DFT results

At the PBEsol+D3 level, tetragonal K₅ClBr₄ (I4/mmm) (remark: without LO-TO splitting) shows a top zone-centre optical mode of 162 cm-1.